First-principles data

formula & symmetry & method & remark & result \\
\hline
GeC & P63/mmc & rev-vdW-DF2 & doubtful & hole effective mass (harmonic mean over directions) 0.450 mₑ \\
rhombohedral TaBiBa2O6 & - & MACE-MPA-0+D3(BJ) (machine-learned potential) & - & atomic volume 16.0 Å³/atom \\